Calculated properties

Mo(110) + 0.5 ML O (3-fold hollow, 2×1), one impact of a neutral 35 eV Ar atom, incident along the normal, on a line that passes 0.97 Å from Mo 0.1 Å below the top and 1.70 Å from Mo at the top, slab at 0 K
functional: r2SCAN molecular dynamics
remark: not checked against measurements; one trajectory, not a mean
number of slab bonds that remain broken: 0.00